Calculated properties

BaSnZr$_2$O$_6$ (space group Amm2) | PBEsol | volume 14.5 Å³/atom
ordered MgSn$_{0.5}$Si$_{0.5}$N$_2$ (space group I$\bar{4}$), uniaxially strained by +0.75% along [100] | PBE | volume 12.7 Å³/atom
cobalt (space group Fm$\bar{3}$m) | PBEsol | bulk modulus 242 GPa; vs measured: bulk modulus = 187 GPa (fcc)
YZn (space group R$\bar{3}$m) | PBEsol | calculated band gap 0.00 eV; vs measured: YZn (Pm-3m): band gap = 0 eV (a metal, no gap)
Ge$_5$Si$_7$ (space group P3m1) | revPBE | calculated smallest direct gap 0.739 eV
Mg$_{14}$SiPb (space group Amm2) | PBE | formation energy 0.02 eV/atom
CoMoSi$_2$ (space group P4/mmm) | PBE (remark: without LO-TO splitting) | highest zone-center phonon frequency 403 cm-1
Fe$_3$Co$_2$Ni (space group Cmmm), (001) biaxial strain, ε = +1% | PBE | lattice constant a 3.935 Å | lattice constant b 11.81 Å | lattice constant c 2.969 Å | density 8.279 g/cm³ | mean distance to the nearest neighbour 2.456 Å | shortest distance from Ni to its first shell of neighbours 2.465 Å
GeSi2O6 (space group C222) | HSE06@PBE | calculated smallest direct gap 6.452 eV
trinickel silicide (space group Pm$\bar{3}$m), (111) biaxial strain, ε = +1.2% | PBEsol | lattice constant a 3.480 Å | density 8.047 g/cm³ | mean distance to the nearest neighbour 2.445 Å | shortest distance from Ni to its first shell of neighbours 2.445 Å | longest distance from Ni to its first shell of neighbours 2.477 Å | strain normal to the (111) plane -0.761 %; vs measured: unstrained Ni3Si (cubic, Pm-3m): density = 7.9 g/cm³; unstrained Ni3Si (L1_2, Pm-3m): a = 3.5 Å
LiLa$_2$FeO$_6$ (space group R$\bar{3}$) | r2SCAN | hole mass (harmonic mean over directions) 1.395 m_e | largest spin moment on one atom 2.544 μB
CuSeO4 (space group Cmcm) | AM05 | largest spin moment on one atom 0.621 μB; vs measured: CuSeO4 (Pnma): ordered moment = 0.9 μB (for Cu, 7.2 K)
HgPbF6 (space group P4/mmm) | PBE+D3(BJ) | density of states within about 0.2 eV of the Fermi level 0.134 states/eV per atom
AlB$_3$N$_2$Sb$_2$ (space group P3m1), at 1 gigapascals | PBE | volume 13.0 Å³/atom
pyrite-type gold diantimonide | PET-OMAD-S (machine-learned potential) | formation energy -0.09 eV/atom; vs measured: formation enthalpy = -19.5 kJ/mol, or -0.0674 eV/atom (298 K)
CaFe$_2$Se$_4$ (space group I4$_1$/amd) | AM05 | net magnetic moment 0.00 μB/atom
InNaO (space group P4/mmm) | PBE | density of states within about 0.4 eV of the Fermi level 0.239 states/eV per atom
Li2BiNbO6 (space group R-3), -0.5% biaxial strain in the (0001) plane | HSE06@PBE | calculated band gap 2.71 eV
lead selenide, free-standing 2D crystal | r2SCAN | hole mass (harmonic mean over directions) 0.149 m_e
copper tungsten sulfide, free-standing 2D crystal, uniaxial strain of +4% in the sheet plane, transverse to the shortest primitive vector | PBEsol | ionization energy 5.73 eV
Nd$_3$Fe$_5$GeO$_{14}$ (space group P3) | PBE+U | formation energy -2.46 eV/atom
cubic perovskite strontium stannate | PBE | mean electron effective mass 0.18 m_e
ordered In$_{0.5}$Ga$_{0.5}$Se (space group R3m) | SevenNet-l3i5+D3(BJ) (machine-learned potential) | shear modulus (Hill average) 12.36 GPa | Young's modulus (Hill average) 32.45 GPa | elastic constant C11 67.82 GPa | elastic constant C12 33.74 GPa | elastic constant C13 10.30 GPa | elastic constant C33 37.01 GPa
CrFeCN (space group P3m1), -0.8% biaxial strain in the (0001) plane | PBE | net magnetic moment 0.57 μB/atom